Computed values

the gas-phase reaction Hf(nPr)Cl3 → HfHCl3 + propene
functional: CCSD(T)//PBE0-D3(BJ)
remark: not checked against measurements
molar enthalpy of reaction, Δ_rH_m, at 298 K: 125.8 kJ mol⁻¹

gas-phase reaction Ta(NtBu)(NEtMe)3 + HF → Ta(NtBu)F(NEtMe)2 + HNEtMe
functional: PBE0-D3(BJ)
remark: not checked against measurements
molar enthalpy of reaction, Δ_rH_m, at 298 K: -89.2 kJ mol⁻¹
entropy of reaction, ΔS_rxn (T = 298 K, P = 1 bar): 52 J/(mol K)

the gas-phase reaction MnCp2 + NH3 → MnCp(NH2) + CpH
functional: PBE0-D3(BJ)
remark: not checked against measurements; a ground state's spin is unsure
molar enthalpy of reaction, Δ_rH_m, at 298 K: 75.2 kJ mol⁻¹
entropy of reaction, ΔS_rxn (T = 298 K, P = 1 bar): 16 J/(mol K)

gas-phase reaction ZnMe(NHEt) → ZnHMe + HN=CHMe
functional: CCSD(T)//PBE0-D3(BJ)
remark: not checked against measurements
molar enthalpy of reaction, Δ_rH_m, at 298 K: 109.2 kJ mol⁻¹

gas-phase reaction Si(OEt)4 + NH3 → Si(NH2)(OEt)3 + EtOH
functional: r2SCAN-D4//PBE0-D3(BJ)
remark: not checked against measurements
molar enthalpy of reaction, Δ_rH_m, at 298 K: 52.7 kJ mol⁻¹

gas-phase reaction EtCpH → cyclo[C(CHCH3)CHCHCHCH] + H2, EtCpH: 1-ethylcyclopentadiene
functional: PBE0-D3(BJ)
remark: not checked against measurements
298 K enthalpy of reaction: 115.0 kJ mol⁻¹
ΔS_reaction (T = 298 K, P = 1 bar): 122 J/(mol K)

gas-phase reaction CH3N(CH3)CH2CHCH2 → CH3N(CH3)CHCHCH2 + H
functional: optB88-vdW//PBE0-D3(BJ)
remark: not checked against measurements
298 K enthalpy of reaction: 305.0 kJ mol⁻¹

gas-phase formation of Cu(SiCl₃) and SiCl₄ from CuCl and Si₂Cl₆ by silylation
functional: ωB97M-V//ωB97X-D3(BJ)
remark: not checked against measurements
H(products) − H(reactants) at 298 K: -42.5 kJ mol⁻¹
Gibbs free energy of reaction at 100 °C and 1 bar: -46.6 kJ mol⁻¹
Gibbs free energy of reaction at 200 °C and 1 bar: -48.6 kJ mol⁻¹
Gibbs free energy of reaction at 300 °C and 1 bar: -50.6 kJ mol⁻¹
Gibbs free energy of reaction at 400 °C and 1 bar: -52.8 kJ mol⁻¹

the gas-phase protolysis TiCl4 + HCOOH → Ti(HCOO)Cl3 + HCl
functional: CCSD(T)//ωB97X-D3(BJ)
remark: the same calculation in ωB97M-V missed its lab check on transition metals' reaction enthalpies
H(products) − H(reactants) at 298 K: 16.0 kJ mol⁻¹

the gas-phase reaction SiBr2(CH3)2 → SiBr2CH3 + CH3
functional: r2SCAN-D4//PBE0-D3(BJ)
remark: not checked against measurements
298 K enthalpy of reaction: 350.1 kJ mol⁻¹

gas-phase reaction H2O + Si(OH)3(Si(OH)3) → SiH(OH)3 + Si(OH)4, second reactant: a molecular model of an oxygen vacancy, which is an Si-Si bond; surface modeled: silica
functional: PBE0-D3(BJ)//ωB97X-D3(BJ)
remark: not checked against measurements
H(products) − H(reactants) at 298 K: -122.7 kJ mol⁻¹

gas-phase reaction Ru(C2H5)Cp(CO)2 + cyclo[NHSiH2NHSiH2] → Ru(cyclo[NSiH2NHSiH2])Cp(CO)2 + C2H6, second reactant: a molecular model of a silazane ring of two Si; surface modeled: silicon nitride
functional: PW6B95-D3(BJ)//ωB97X-D3(BJ)
remark: not checked against measurements; a structure keeps a stray imaginary mode
H(products) − H(reactants) at 298 K: -4.4 kJ mol⁻¹